Calculated properties

Within GGA-PBEsol, In3Al2As3Sb2 (space group R3m, No. 160) is found to have a ΔHf of -0.16 eV per atom.
LaTaO4 (space group I4_1/a, No. 88) was studied in GGA-PBEsol, where its ΔHf equals -3.29 eV per atom.
NiPtF6 (space group R-3) was studied in r²SCAN, where its ΔHf equals -1.83 eV per atom.
ZrNi4Sn (space group F-43m, No. 216) was studied in MACE-MPA-0 (machine-learned potential), where its ΔHf equals -0.39 eV per atom.
VHfCN (space group I4_1md, No. 109) was studied in mBEEF, where its ΔHf equals -1.04 eV per atom.
HfSnO4 (space group C2/c, No. 15) was studied in revTPSS (remark: doubtful: it includes the strain energy of another functional's geometry), where its ΔHf equals -2.57 eV per atom.
MgAg2SiS4 (space group I-4) was studied in BEEF-vdW, where its ΔHf equals -0.73 eV per atom.
HfRuRhIn (space group F-43m, No. 216) was studied in LDA, where its ΔHf equals -0.67 eV per atom.
Within r²SCAN, In3AlP3As (space group Cm, No. 8) is found to have a ΔHf of -0.45 eV per atom.
ordered Ga0.4Sc0.6N (space group C2/m, No. 12) was studied in PET-MAD-S 1.6 (machine-learned potential), where its ΔHf equals -1.38 eV per atom.
Within PET-MAD-S 1.6 (machine-learned potential), Mg2PtAg (space group Cmmm, No. 65) is found to have a ΔHf of -0.57 eV per atom.
HgCd3S2Se2 (space group R3m, No. 160) was studied in vdW-DF3-opt1, where its ΔHf equals -0.42 eV per atom.
Within LAK, Mo6SiAs (space group Pm-3, No. 200) is found to have a ΔHf of -0.15 eV per atom.
Within GGA-PBEsol, CaSc2ZrO6 (space group R-3, No. 148) is found to have a ΔHf of -3.44 eV per atom.
Within r2SCAN-L, HfV2In4 (space group I4/mmm, No. 139) is found to have a ΔHf of 0.14 eV per atom.
NbCoNiSi2 (space group I-4m2, No. 119) was studied in PET-OMat-S (machine-learned potential), where its ΔHf equals -0.56 eV per atom.
CdBe3S2Te2 (space group Pm, No. 6) was studied in GGA-PBEsol, where its ΔHf equals -0.57 eV per atom.
Within GGA-PBEsol, KLiTe (space group P4/nmm, No. 129) is found to have a ΔHf of -1.07 eV per atom.
Within r2SCAN+D3(BJ), Cs2SrPbCl6 (space group Fm-3m, No. 225) (remark: doubtful: it includes the strain energy of another functional's geometry) is found to have a ΔHf of -2.24 eV per atom.
Within LAK, SrCaBi4O8 (space group Cm, No. 8) (remark: doubtful: it includes the strain energy of another functional's geometry) is found to have a ΔHf of -1.88 eV per atom.
Within GGA-PBEsol, Ag2Zn2In2Te3Se3 (space group P1, No. 1) is found to have a ΔHf of -0.35 eV per atom.
Sc2GeC (space group P63/mmc) was studied in GGA-PBEsol, where its ΔHf equals -0.71 eV per atom.
Ti4N4At3Br (space group Fmm2) was studied in r2SCAN+D3(BJ), where its ΔHf equals -1.46 eV per atom.
MgAg2SnSe4 (space group I-4, No. 82) was studied in GGA-PBEsol, where its ΔHf equals -0.45 eV per atom.
SrPd2GaP (space group I4mm, No. 107) was studied in PET-OMAD-S (machine-learned potential), where its ΔHf equals -0.83 eV per atom.
Within SevenNet-0+D3(BJ) (machine-learned potential), LaYTa2O8 (space group P2) is found to have a ΔHf of -3.34 eV per atom.
YZn2GaAl (space group Imm2, No. 44) was studied in HSE (remark: doubtful: it includes the strain energy of another functional's geometry), where its ΔHf equals -0.48 eV per atom.
Cu2MgSiO4 (space group C2/m) was studied in PBEsol+D3(BJ), where its ΔHf equals -1.90 eV per atom.
CaPbCdO2I2 (space group Cm) was studied in LDA (remark: doubtful: it includes the strain energy of another functional's geometry), where its ΔHf equals -1.68 eV per atom.
Nb3Al5As (space group C2, No. 5) was studied in r²SCAN, where its ΔHf equals -0.35 eV per atom.
Ga2Sb2SeSTe4 (space group P2/m) was studied in r2SCAN+D4 (remark: doubtful: it includes the strain energy of another functional's geometry), where its ΔHf equals -0.22 eV per atom.
Within r²SCAN, Ag2TaNb5O16 (space group P1, No. 1) is found to have a ΔHf of -2.59 eV per atom.